Calculated properties

r²SCAN+rVV10 run on Al2O3 (amorphous), reaction Al-O + CH3OH → Al-OCH3 + H-O of one molecule with one Al-O bond, initial state with the molecule next to one 2.08 Å bond chosen for a low-lying saddle point, target Al bound to 5 O, departing O bound to 3 Al at 88° and 125° from the bond (remark: a learned potential made the glass; other bonds change too) finished: separation between the Al under attack and the departing O = 2.42 angstrom, distance of the molecule's oxygen atom from the attacked aluminum atom = 2.11 angstrom, separation between the incoming molecule's O and the transferred H = 1.01 angstrom, distance d(O–H) between the leaving and transferred atoms = 1.61 angstrom
r²SCAN+rVV10 run on amorphous HfAl2O5, reaction Al-O + NH3 → Al-NH2 + H-O of one molecule with one Al-O bond, at one 1.85 Å bond picked as typical, with the attacked Al bonded to 5 O, and the leaving O to 3 Al at angles of 100° and 131° to the bond, at the transition state (remark: a learned potential made the glass; other bonds change too) finished: separation between the Al under attack and the departing O = 2.26 angstrom, distance of the molecule's nitrogen atom from the attacked aluminum atom = 2.27 angstrom, separation between the incoming molecule's N and the transferred H = 1.84 angstrom, distance d(O–H) between the leaving and transferred atoms = 0.97 angstrom
r²SCAN+rVV10 run on Al2SiO5 (amorphous), reaction Al-O + H2O → Al-OH + H-O of one molecule with one Al-O bond, initial state with the molecule next to one 1.92 Å bond chosen for a low-lying saddle point, target Al bound to 5 O, departing O bound to 3 Al at 124° and 127° from the bond (remark: a learned potential made the glass) finished: separation between the Al under attack and the departing O = 1.95 angstrom, distance of the molecule's oxygen atom from the attacked aluminum atom = 1.93 angstrom, separation between the incoming molecule's O and the transferred H = 0.97 angstrom, distance d(O–H) between the leaving and transferred atoms = 2.40 angstrom
r²SCAN+rVV10 run on Zr2Al2O7 (amorphous), reaction Al-O + NH3 → Al-NH2 + H-O of one molecule with one Al-O bond, at one 1.85 Å bond picked as typical, with the attacked Al bonded to 6 O, and the leaving O to 2 Al and 1 Zr at angles of 111° and 114° to the bond, with the molecule beside it, before it reacts (remark: a learned potential made the glass; other bonds change too) finished: separation between the Al under attack and the departing O = 1.92 angstrom, distance of the molecule's nitrogen atom from the attacked aluminum atom = 1.93 angstrom, separation between the incoming molecule's N and the transferred H = 1.04 angstrom, distance d(O–H) between the leaving and transferred atoms = 1.75 angstrom
r²SCAN+rVV10 run on Al3O3N (amorphous), reaction Al-O + H2O → Al-OH + H-O of one molecule with one Al-O bond, at one 1.85 Å bond picked for a low transition state, with the attacked Al bonded to 4 O and 1 N, and the leaving O to 3 Al at angles of 132° and 139° to the bond, in the product (remark: a learned potential made the glass; other bonds change too) finished: separation between the Al under attack and the departing O = 2.43 angstrom, distance of the molecule's oxygen atom from the attacked aluminum atom = 2.01 angstrom, separation between the incoming molecule's O and the transferred H = 3.25 angstrom, distance d(O–H) between the leaving and transferred atoms = 0.99 angstrom